Calculated properties

Crystal, Space group, Case, Functional, Remark, Result
wurtzite magnesium telluride, -, -, r2SCAN, -, harmonic average of the effective mass of holes over crystal directions 0.512 m_e
Ta3NbO10, Pmm2, +1.5% biaxial strain in the (001) plane, PBEsol, -, harmonic average of the effective mass of holes over crystal directions 1.792 m_e
BaPbZr₂O₆, "P4/mmm, No. 123", biaxially strained by -1% in the (001) plane, LDA, doubtful, harmonic average of the effective mass of holes over crystal directions 1.465 m_e
SnGeSi₂O₈, "Pmmm, No. 47", "under uniaxial strain of +1.5% in the [010] direction, other dimensions fixed", AM05, -, harmonic average of the effective mass of holes over crystal directions 1.348 m_e
AlGaO₃, "R3c, No. 161", -, LDA, -, harmonic average of the effective mass of holes over crystal directions 1.450 m_e
Sr₂GaNbO₆, "P4/mmm, No. 123", -, PBE, -, harmonic average of the effective mass of holes over crystal directions 1.287 m_e
Sn₃CdO₄, "C2/m, No. 12", -, rev-vdW-DF2, doubtful, harmonic average of the effective mass of holes over crystal directions 0.853 m_e
Cu₄HfS₄, "I4̄2m, No. 121", -, PBE, -, harmonic average of the effective mass of holes over crystal directions 1.245 m_e
InGaAlN₃, "P3m1, No. 156", -, PBE, -, harmonic average of the effective mass of holes over crystal directions 0.494 m_e
La₂TiBiO₆, "R3, No. 146", -, PBE, doubtful, harmonic average of the effective mass of holes over crystal directions 7.001 m_e
Sn₃GeSi₂N₈, "Pm, No. 6", -, PBEsol, doubtful, harmonic average of the effective mass of holes over crystal directions 7.888 m_e
YSc₃InN₅, "Imm2, No. 44", -, PBEsol, -, harmonic average of the effective mass of holes over crystal directions 0.450 m_e
Ba₂PbZrO₆, "P4/mmm, No. 123", -, PBE, doubtful, harmonic average of the effective mass of holes over crystal directions 1.148 m_e
ordered Cd₀.₅Zn₀.₅Te, "P3m1, No. 156", biaxially strained by +0.5% in the (0001) plane, PBE, -, harmonic average of the effective mass of holes over crystal directions 0.180 m_e; elastic strain energy 0.307 meV per atom; half-trace of the in-plane stress tensor (compression negative) 0.372 GPa
Ga₂ScAlO₆, "P1, No. 1", "+1.5% (100) biaxial strain, out-of-plane dimension fixed", LDA, -, harmonic average of the effective mass of holes over crystal directions 3.404 m_e
InAlS₃, "R3̄, No. 148", -, PBE, -, harmonic average of the effective mass of holes over crystal directions 0.712 m_e
Sn3N4, P31c, -, PBEsol, doubtful, harmonic average of the effective mass of holes over crystal directions 1.488 m_e
MgZn₅O₆, "P3m1, No. 156", "+1.6% (101̄0) biaxial strain, out-of-plane dimension fixed", PBE, doubtful: the differences between the cells may be largely numerical noise or rounding, harmonic average of the effective mass of holes over crystal directions 0.570 m_e
LaAlP₂, "P3m1, No. 156", -, PBE, -, harmonic average of the effective mass of holes over crystal directions 0.496 m_e
NaNbSe2, P63/mmc, -, LDA, -, harmonic average of the effective mass of holes over crystal directions 0.762 m_e
RbCdF3, Pm-3m, -0.75% biaxial strain in the (110) plane, RPBE, doubtful, harmonic average of the effective mass of holes over crystal directions 1.037 m_e
Si2CO6, C222, -, r2SCAN+D3(BJ)-ATM, doubtful, harmonic average of the effective mass of holes over crystal directions 2.400 m_e
Ti4Pt3NiGe4, R3m, +3% biaxial strain in the (0001) plane, mBJ, -, harmonic average of the effective mass of holes over crystal directions 0.752 m_e
TaNbO₅, "P2/m, No. 10", P = 20 GPa, LDA, -, harmonic average of the effective mass of holes over crystal directions 2.481 m_e